Simulation summary

HSE06 hybrid DFT predicts that HfZr₂Pt₄Ge₂Si₂ (Immm) has a ΔH_f of -1.06 eV atom⁻¹. GFN1-xTB (tight binding) predicts that NiIr₇ (I4/mmm) has a mean atomic volume of 14.9 Å3/atom. PBEsol+DMFT predicts that Mo₂CoPt₂CuAl₂ (P4̄m2) has a calculated energy band gap of 0.00 eV. PBEsol+DMFT gives Co₅Al₄Sn (P4/mmm) a largest long-lived d-shell local moment in the paramagnetic state of 0.227 μ_B, a largest instantaneous d-shell moment m_inst of 1.332 μ_B and a mass enhancement factor of 1.444. DFT (PBEsol) predicts that FeGaSi₂ (Cmcm) has a mean atomic volume of 13.1 Å3/atom. r²SCAN0 predicts that Sr₄Bi₂S (I4/mmm) has a mean atomic volume of 37.7 Å3/atom. PET-OMAD-S (machine-learned potential) predicts that Hf₃TiP₄ (P3̄m1) has a ΔH_f of -1.34 eV atom⁻¹. r2SCAN meta-GGA predicts that La₂Co₄SiGeN₂ (Amm2) (without spin polarization) has a mean atomic volume of 14.1 Å3/atom. DFT (PBEsol) predicts that Mo₂ZnO₄ (Fd3̄m) (+1.5% [110] uniaxial strain, lateral dimensions fixed) has a D(E) averaged from about 0.4 eV below to about 0.4 eV above E_F of 0.506 states/eV per atom, a strain energy of 1.944 meV per atom and a uniaxial normal stress (compression negative) of 4.074 GPa. r2SCAN meta-GGA gives Co3Sn2Sb (P4/mmm) a DOS spin polarization near E_F of 25.37 % and a largest on-site spin moment of 1.300 μ_B. PET-OMat-S (machine-learned potential) gives Co₁₅AgSn₄ (P4/mmm) a ΔH_f of 0.17 eV atom⁻¹. DFT (PBEsol) gives MnFe₅Pt₆ (Cmmm) (remark: not the ground state) a mean atomic volume of 13.5 Å3/atom.